Within r2SCAN ΔSCF, Si on Al's site next to interstitial O in alpha-Al2O3 in R-3c (charge -1, atom: Al with 7 O at 1.82 to 2.36 Å, 2.0 Å from the defect) (remark: such values missed their lab check, which had only other elements) is found to have a change in aluminum 2p binding energy from its perfect-crystal value of -0.27 eV, an Al 2p BE shift due to initial-state effects, relative to the perfect lattice of -0.23 eV and a final-state term of the Al 2p CLS (referenced to the defect-free bulk) of -0.04 eV. Within HSE06 ΔSCF on r2SCAN geometries, C on N's site next to a vacancy of Al in wurtzite AlN in P63mc (charge -2, atom: Al with 3 N at 1.88 to 1.95 Å and 1 C at 1.92 Å, 1.9 Å from the defect) (remark: such values missed their lab check, which had only other elements) is found to have a change in aluminum 2p binding energy from its perfect-crystal value of -1.17 eV.